When a neutral vacant Co site in SnPt₂CoHf₃Sb₂ [Imm2, No. 44] (Co-rich) is calculated with r2SCAN, the formation energy is 1.24 eV.
When a neutral vacant Sn site in ordered Sn₀.₂₅Ge₀.₅Si₀.₂₅ [Cmcm, No. 63] (Sn-rich) is calculated with r2SCAN, the formation energy is 3.38 eV.
When a neutral vacant N site in Hf₂LiN₃ [C2/m, No. 12] (N-rich) is calculated with r2SCAN, the formation energy is 3.13 eV.
When a neutral vacant Ni site in NiAs₂O₄ [P4₂/mbc, No. 135] (Ni-rich) is calculated with r2SCAN+U, the formation energy is 4.77 eV.
We ran r2SCAN on a neutral vacant Zr site in Zr₂RhTe₆ [P3̄m1, No. 164] (Zr-rich) and found that its formation energy is 4.78 eV.
We ran r2SCAN on a neutral N vacancy in Mn10AlSi9N20 [I-4] (N-rich) and found that its formation energy is 2.86 eV.
We ran r2SCAN on a neutral vacant Cu site in AgCu₂Na₂KP₂ [P3̄m1, No. 164] (Cu-rich) and found that its formation energy is 1.31 eV.
When a neutral vacant Ru site in RuP₂O₆ [C2/c, No. 15] (Ru-rich) is calculated with r2SCAN, the formation energy is -1.40 eV.